Calculated properties

hexagonal Gd$_{6}$CoTe$_{2}$ (space group P$\bar{6}$2m) was studied in r2SCAN, where its cell volume per atom equals 27.5 Å^3/atom.